Calculated properties

Within r2SCAN meta-GGA, Cs2ZrSe3 [Cmcm] is found to have a ρ of 4.32 g/cc, an E_compound − E_competing phases of -72 meV/atom and a cohesive energy of 4.08 eV per atom.